First-principles data

amorphous In-Ga-Zn oxide (In:Ga:Zn = 1:1:2), Ga atom (with a share of the trapped electrons; neighbours O at 1.88, 1.90 and 1.91 Å; nearest metal Zn at 2.68 Å; 1.43 Å from the defect) at an O vacancy (charge 0; the missing O was bonded to 1 Ga and 3 Zn; nearest metals Ga at 1.4 Å, Zn at 1.7 Å, Zn at 2.0 Å, Zn at 2.2 Å and In at 2.9 Å) / r²SCAN (remark: such values missed their lab check; a learned potential made the glass) / ⁷¹Ga C_Q: 10.7 MHz / electric-field-gradient (EFG) asymmetry η: 0.15
hydroxylated m-HfO2(-111) with 2.3 terminal and 2.3 bridging OH groups per nm², band of the bend of OH bonded to two Hf (the highest in wavenumber of 5 such; one mode per cell) at the reacting site before the step O-H* + O-HfCl3* → (O)2HfCl2* + HCl (earlier: HfCl4 binds at O-H and loses Cl as HCl), 1.3 nm² per periodic cell / PBEsol (remark: not checked against measurements) / out-of-plane IR intensity per cell: 0.3 km/mol